Crystal	Space group	System	Theory	Mean density of states in a window of roughly ±0.2 eV centred on E_F [states/eV per atom]	Total energy per atom referenced to zero strain [meV/atom]	Average in-plane stress (tensile positive) [GPa]
Zr3S4Te2	P3m1, no. 156	(0001) plane strained biaxially by -1%	rVV10	0.293	2.147	-1.225